Simulation summary

When Mo(110) with adsorbed SiHF3 is calculated with rev-vdW-DF2 (remark: some starts fell apart, so it may be short-lived), the zero-point energy change on adsorption is 0.01 eV, the net Bader charge on the adsorbate is -0.10 e, the work function change on adsorption (one adsorbate per 1.12 nm²) is -0.10 eV and the highest harmonic wavenumber of the adsorbate is 2284 cm-1. We ran r2SCAN+rVV10 on polar orthorhombic (Pca21) ZrO2 with Y on 6.25% of the cation sites and Ta on 6.25% of the cation sites ((001) film, +2% biaxial strain, one Zr28Y2Ta2O64 SQS, lowest-barrier unconstrained switching path found, 32 f.u.) (remark: not checked against measurements; the path passes a structure below both polar states; its saddle is one of uniform reversal) and found that its switching barrier is 12.1 meV per formula unit. When a Ga atom (bonded to 4 O; 2.43 Å from the defect) at interstitial H (charge -1; as a hydroxyl; nearest metals Ga at 2.4 Å, In at 2.5 Å, Zn at 2.6 Å, In at 2.6 Å and Ga at 3.5 Å) in amorphous InGaZnO4 quenched at 3 K/ps is calculated with LAK on r2SCAN geometries (remark: such values missed their lab check; a learned potential made the glass; metals trap two of the electrons, and in HSE06 such forms are almost never as stable as charge +1; includes a lasting rearrangement of the glass), the quadrupole coupling C_Q of ⁷¹Ga is -25.0 MHz. When Sb incorporated on the B sublattice (Sb(B)) in zinc-blende boron nitride (electrically neutral, 1x10^20 defects/cc) is calculated with r2SCAN + T-matrix and Boltzmann transport (remark: this method missed its lab check), the mean phonon-defect scattering rate from the force-constant change alone (3 THz) is 0.89 ns⁻¹, the mean phonon-defect scattering rate from the force-constant change alone (4 THz) is 3.2 ns⁻¹, the mean phonon-defect scattering rate from the force-constant change alone (6 THz) is 26 ns⁻¹, the mean phonon-defect scattering rate from the force-constant change alone (8 THz) is 230 ns⁻¹, the mean phonon-defect scattering rate from the force-constant change alone (12 THz) is 220 ns⁻¹ and the mean phonon-defect scattering rate from the force-constant change alone (16 THz) is 180 ns⁻¹.